Computed values

Within DD-r2SCAN, the Mo_In–Vac_In complex in bixbyite indium oxide in Ia-3 (In sites: CN = 6 to O, d_avg = 2.19 Å, and CN = 6 to O, d_avg = 2.19 Å, M = 0 μB (q = +2), 1 μB (q = +1), metastable at q = +1) (remark: one charge is never the lowest (negative U)) is found to have a mass-weighted lattice relaxation ΔQ between the +2 and +1 charge states of 2.69 amu^½ Å and a ΔR_max between charge states +2 and +1 of 0.31 angstrom.